DFT results

At the PET-OMat-S (machine-learned potential) level, cubic Sn3TlN (Pm-3m) shows a formation energy from the elements of 0.42 eV atom⁻¹.

At the DFT (PBEsol) level, TiSi (Fm-3m) shows a formation energy from the elements of -0.49 eV atom⁻¹. When TiSi (Pnma) is measured, the formation enthalpy is -0.85 eV/atom (298 K).

According to DFT (PBE), tetragonal TiVO4 (I-4m2) (remark: doubtful: it includes the strain energy of another functional's geometry) has a formation energy from the elements of -2.64 eV atom⁻¹.

According to DFT (PBE), SnWO5 (I4mm) has a formation energy from the elements of -1.69 eV atom⁻¹.

According to DFT (PBE), 4H-tin disulfide (P6_3mc) (remark: doubtful: it includes the strain energy of another functional's geometry) has a formation energy from the elements of -0.31 eV atom⁻¹. In the lab, SnS2 (berndtite, P-3m1) shows a formation enthalpy of -149.8 kJ/mol (298 K).

According to MACE-MPA-0 (machine-learned potential), Fe7PtMnNi5 (P4mm) has a formation energy from the elements of -0.03 eV atom⁻¹.

According to DFT (PBEsol), Mg6S3Se2Te (Cm) has a formation energy from the elements of -1.24 eV atom⁻¹.

According to PET-MAD-S 1.6 (machine-learned potential), hexagonal yttrium monotelluride (YTe) (P6_3/mmc) has a formation energy from the elements of -1.55 eV atom⁻¹.

At the MACE-MPA-0 (machine-learned potential) level, Na2PbO2 (P212121) shows a formation energy from the elements of -1.36 eV atom⁻¹.

According to DFT (PBEsol), HfTaNbN3 (P21/m) has a formation energy from the elements of -1.47 eV atom⁻¹.

At the DFT (PBEsol) level, monoclinic SnTi2O6 (C2) shows a formation energy from the elements of -2.47 eV atom⁻¹.

According to DFT (LDA), trigonal Co6Ag (P-3m1) (remark: doubtful: it includes the strain energy of another functional's geometry) has a formation energy from the elements of 0.19 eV atom⁻¹.

According to PBE+D3(BJ), Ge2S3Se (P3m1) has a formation energy from the elements of -0.28 eV atom⁻¹.

At the vdW-DF level, trigonal SbBN2 (P3m1) shows a formation energy from the elements of 0.33 eV atom⁻¹.

At the DFT (LDA) level, Ga2AlP2Sb (P3m1) shows a formation energy from the elements of -0.32 eV atom⁻¹.

At the DFT (PBEsol) level, orthorhombic InAl2SbAs2 (Imm2) shows a formation energy from the elements of -0.24 eV atom⁻¹.

According to SCAN, TiMo2Ni9 (R3m) (remark: doubtful: it includes the strain energy of another functional's geometry) has a formation energy from the elements of -0.14 eV atom⁻¹.

At the PET-MAD-S 1.6 (machine-learned potential) level, rhombohedral GePb3C4 (R3m) shows a formation energy from the elements of 1.30 eV atom⁻¹.

According to DFT (PBEsol), ZnTa2O6 (P42/mnm) (remark: doubtful: it includes the strain energy of another functional's geometry) has a formation energy from the elements of -2.67 eV atom⁻¹.

According to DFT (PBEsol), CdGa2SnO6 (P-6m2) has a formation energy from the elements of -1.27 eV atom⁻¹.

According to DFT (PBE), spinel tin nitride (Fd-3m) has a formation energy from the elements of 0.15 eV atom⁻¹.

At the WC level, spinel ZnGa2O4 (Fd-3m) (remark: doubtful: it includes the strain energy of another functional's geometry) shows a formation energy from the elements of -1.90 eV atom⁻¹.

According to rev-vdW-DF2, CrPtSe4 (P-3m1) has a formation energy from the elements of -0.40 eV atom⁻¹.

According to PET-OMat-S (machine-learned potential), PdNiSn2 (Pmn21) has a formation energy from the elements of -0.33 eV atom⁻¹.